Formula, Case, Method, Remark, log10(k_des/s⁻¹) of the gaseous product at 250 °C, log10 of the reaction probability per surface collision at 250 °C
"methylated a-SiO2 slab modeling SiOCH, bearing 2.8 Si-CH3 groups and 1.4 OH groups per nm²", "reaction O-H* + Ru(EtCp)2 → O-Ru(EtCp)* + EtCpH (Ru(EtCp)2 = bis(ethylcyclopentadienyl)ruthenium) at a full inhibitor layer of butyl(dimethylamino)dimethylsilane (bound by SiMe2(nBu)(NMe2) + H* → SiC6H15* + C2H7N; 0.7 per nm²), A = 1.45 nm², P = 10 Pa", transition-state theory on r2SCAN+rVV10, not checked against measurements; one patch of a glass that a learned potential made; the slab may have a lower form; with estimated vibrations, 4.5, -26.4